Calculated properties

When N on O's site next to Ti on Hf's site in monoclinic HfO2 [P21/c] is calculated with PBE0 (remark: the host may rearrange around N_O–Ti_Hf(+5)), the (5+/3+) level relative to the valence band maximum is 1.19 eV.